DFT results

Eliashberg theory (on r²SCAN's linear response, with PBEsol's spin-orbit correction) gives Ba2IrO3 in Immm a γ (r2SCAN, with SOC correction if any) of 4.97 mJ/(mol K²), a T_c (anisotropic Eliashberg, r2SCAN, any SOC correction included) of 0.0 K, an electron-phonon interaction constant λ of 0.11, a T_c (iso. Eliashberg, r2SCAN, incl. any SOC correction) of 0.0 K, a λ⟨ω²⟩ (r2SCAN, with any SOC correction) of 149 meV² and an electron-phonon-coupling-weighted log-average phonon energy of 20.8 meV.
r²SCAN+rVV10 predicts that BiInS in C2/m has a rigidity modulus of 10 GPa and a Young's modulus of elasticity of 25 GPa.
DFT (r2SCAN) gives CeTiN2 in C2/m a cell volume per atom of 12.7 Å^3/atom.
r²SCAN+U gives MnPtO4 in P2/m a rigidity modulus of 112 GPa and a Young's modulus of elasticity of 284 GPa.
DFT (r2SCAN) gives Sc5PS4 in I4/m a cell volume per atom of 17.9 Å^3/atom.
hybrid DFT (HSE06) predicts that Th6Ni5Bi8 in I-4 (temperature: 300) has a BTE-calculated κ_latt in the direction of easiest heat flow at 300 K (DFT-HSE06) of 3.69 W/(m K), a direction-averaged LTC in the isotopically pure limit at 300 K (phonon BTE at the HSE06 level) of 3.61 W/(m K), a four-phonon scattering fraction for heat-carrying phonons at 300 K (BTE, HSE06) of 5.5 %, a phonon MFP at 50% of cumulative κ_L at 300 K from the HSE06 Boltzmann transport equation of 45.6 nm, a lattice thermal conductivity κ_a at 300 K (Boltzmann transport, HSE06 hybrid functional) of 3.69 W/(m K) and a κ_lat along the b axis at 300 K from the phonon Boltzmann equation in HSE06 of 3.69 W/(m K).
DD-r²SCANH with spin-orbit coupling gives SrO2 (strontium dioxide) in I4/mmm a DD-r²SCANH direct–fundamental gap difference E_g,dir − E_g of 0.00 eV.
hybrid DFT (HSE06) gives Cu3O2 in Cmmm a calculated energy gap of 2.01 eV.
DFT (r2SCAN) gives Pt4IrSe4 in P21/c a mass per unit volume of 12.73 g/cm^3, a formation energy ΔE_cp relative to the most competing phases of 94 meV per atom, a cohesive energy of 4.70 eV per atom and a density of states at the Fermi level of 0.45 per eV per atom.
r²SCAN+rVV10 predicts that the In5F12 (110) surface in Im-3 has an E_surf of 0.23 J/m^2.
DFT (r2SCAN) predicts that GdAlNb2O6 in Ima2 has a bulk elastic modulus of 172 GPa.
DFT (r2SCAN) gives GdAlWO6 in Pna21 a rigidity modulus of 108 GPa and a Young's modulus of elasticity of 272 GPa.